First-principles data

Crystal & Space group & System & Functional & Remark & Result & experimental value \\
\hline
trigonal PtSeTe & P3m1, trigonal & - & LDA & - & DOS near E$_{F}$ (about ±0.2 eV) 0.460 states/eV per atom & - \\
tetragonal BMn$_{3}$ & I-42m, tetragonal & - & MACE-MPA-0 (machine-learned potential) & - & bulk elastic modulus 224 GPa & - \\
anti-CdI2-type OTi$_{2}$ & P-3m1, trigonal & - & r2SCAN & - & lattice parameter along the a axis 2.957 Å; lattice parameter c 4.820 Å; theoretical density 5.083 g/cm^3; ⟨d$_{NN}$⟩ 2.145 Å & a = 2.96 Å (anti-CdI2 type, 298 K), density 5 g/cm³ (hexagonal, X-ray density) \\
tetragonal Ag$_{12}$CuIn$_{3}$ & P4/mmm, tetragonal & uniaxially strained by +2.4% along [110] & r2SCAN & - & mean transverse strain ε$_{trans}$ -0.874 % & - \\
SnSiMn6Ge4 & P6/mmm & - & PBEsol & - & theoretical density 7.118 g/cm^3; ⟨d$_{NN}$⟩ 2.483 Å; lattice parameter along the a axis 5.102 Å; lattice parameter c 7.935 Å; mean Mn-site bond distance (CN = 10) 2.519 Å & - \\
trigonal BaGe$_{4}$O$_{9}$ & P321, trigonal & biaxially strained by -1.6% in the (11-20) plane & HSE03 & - & theoretical band gap E$_{g}$ 4.99 eV & - \\
tetragonal Al$_{2}$Ca$_{2}$InS$_{8}$V & P-42m, tetragonal & - & PBEsol & - & cell volume per atom 22.1 Å³ per atom & - \\
VS2 & Fmm2 & - & r2SCAN-L & - & DOS near E$_{F}$ (about ±0.2 eV) 0.325 states/eV per atom; average v$_{F}$ 1.482 10⁵ m/s; spin polarisation near the Fermi level -68.37 %; highest spin magnetic moment among all atomic sites 0.920 μB & - \\
tetragonal AgErTe$_{2}$ & P-42$_{1}$m, tetragonal & under an applied pressure of 2 GPa & CHGNet 0.3.0 (machine-learned potential) & doubtful: it relaxed to a cell whose proportions differ from the given one's by over 8% & cell volume per atom 28.6 Å³ per atom & - \\
monoclinic CaLu$_{2}$P$_{4}$Ti & P2/m, monoclinic & - & HSE06 & doubtful: it includes the strain energy of another functional's geometry & formation enthalpy -1.36 eV atom⁻¹ & - \\
tetragonal RuTa$_{3}$ & P4/mmm, tetragonal & biaxially strained by -0.75% in the (001) plane & r2SCAN & - & cell volume per atom 16.7 Å³ per atom & - \\
monoclinic PtSSe$_{3}$Sn & Cm, monoclinic & - & r2SCAN+D3(BJ) & - & strong optical absorption onset E$_{onset}$ at 10 μm⁻¹ 1.484 eV; reflectance at 589 nm 38.32 %; refractive index at 589 nm 3.748; extinction coefficient at 589 nm 1.329; refractive index at 193 nm 2.006; extinction coefficient at 193 nm 2.079 & - \\
triclinic C$_{10}$H$_{15}$N$_{3}$O$_{8}$ & P1, triclinic & - & revTPSS & doubtful: it includes the strain energy of another functional's geometry & formation enthalpy -0.48 eV atom⁻¹ & - \\
orthorhombic Au$_{3}$Cu & Pmmn, orthorhombic & biaxially strained by -1.6% in the (001) plane & HSE06 & doubtful: the k-mesh, or the interpolation on it, may be too coarse & DOS near E$_{F}$ (about ±0.2 eV) 0.237 states/eV per atom & - \\
Zr4TiRuN6 & Amm2 & - & WC & doubtful: it includes the strain energy of another functional's geometry & formation enthalpy -1.61 eV atom⁻¹ & - \\
tetragonal Ba$_{2}$O$_{6}$RuZn & I4/mmm, tetragonal & in the Sr$_{2}$RuZnO$_{6}$ lattice & r2SCAN & - & bulk elastic modulus 196 GPa & - \\
rhombohedral InLaS$_{2}$ & R-3m, rhombohedral & - & HSE06 & - & theoretical band gap E$_{g}$ 2.12 eV & - \\
Ag4Zn2TiGeS8 & C2 & - & r2SCAN & - & formation enthalpy -0.66 eV atom⁻¹ & - \\
orthorhombic Ir$_{5}$Si$_{3}$ & Cmmm, orthorhombic & - & r2SCAN-L & doubtful: it includes the strain energy of another functional's geometry & formation enthalpy -0.31 eV atom⁻¹ & - \\
monoclinic Cd$_{3}$MgSe$_{6}$Zn$_{2}$ & Cm, monoclinic & biaxially strained by -1.5% in the (001) plane & GLLB-SC & - & theoretical band gap E$_{g}$ 1.95 eV & - \\
K3SbO4 & P-43n & - & SCAN & - & electron effective mass 0.49 m_0 & - \\
anti-ReO3 Cu$_{3}$N & - & - & PBEsol+D3(BJ) & - & modulus of rigidity (Hill average) 45.30 GPa; E$_{VRH}$ 123.0 GPa; C$_{11}$ 310.0 GPa; C$_{12}$ 60.61 GPa; C$_{44}$ 19.30 GPa; Poisson's ratio from the Hill-averaged bulk and shear moduli 0.357 & - \\
A7 P & R-3m, rhombohedral & biaxially strained by -1% in the (0001) plane & r2SCAN+D3(BJ) & - & DOS near E$_{F}$ (about ±0.2 eV) 0.169 states/eV per atom; average v$_{F}$ 6.661 10⁵ m/s; ΔE vs. the undeformed cell 2.405 meV per atom; average in-plane stress (tensile positive) -2.440 GPa & - \\
hexagonal NaPRb$_{2}$ & P6$_{3}$/mmc, hexagonal & - & BLYP+D3(BJ) & without LO-TO splitting & highest optical phonon frequency at Γ 192 cm⁻¹ & - \\
AlB2-type ZrB2 & P6/mmm & -2% uniaxial strain along [1-100] & HSE06 & - & theoretical band gap E$_{g}$ 0.00 eV & - \\
orthorhombic CdGeInTe$_{4}$Tl & I222, orthorhombic & - & r2SCAN & - & formation enthalpy -0.29 eV atom⁻¹ & - \\
orthorhombic AsCd$_{2}$Cs$_{4}$Mg$_{2}$Sb$_{3}$ & Fmm2, orthorhombic & under an applied pressure of 1 GPa & r2SCAN & - & electron effective mass 0.22 m_0 & - \\
tetragonal CdFe$_{2}$Mn & P4/mmm, tetragonal & - & PET-OMat-S (machine-learned potential) & - & cell volume per atom 14.2 Å³ per atom & - \\
hexagonal BrCl$_{2}$Cs & P6$_{3}$/mmc, hexagonal & biaxially strained by +3% in the (0001) plane & HSE06 & - & theoretical band gap E$_{g}$ 4.04 eV & - \\
rhombohedral HgMg$_{4}$S$_{2}$Te$_{3}$ & R3m, rhombohedral & - & PET-OMAD-S (machine-learned potential) & - & formation enthalpy -0.86 eV atom⁻¹ & - \\
hexagonal F$_{6}$HgMo & P6$_{3}$/mmc, hexagonal & - & HSEsol & - & theoretical lowest direct band-gap energy E$_{dir}$ 0.898 eV & - \\
tetragonal CsSeTl & P4/nmm, tetragonal & - & rMS-RPBEl & - & strong optical absorption onset E$_{onset}$ at 10 μm⁻¹ 2.710 eV; reflectance at 589 nm 23.35 %; refractive index at 589 nm 2.845; extinction coefficient at 589 nm 0.248; refractive index at 193 nm 1.402; extinction coefficient at 193 nm 0.823 & - \\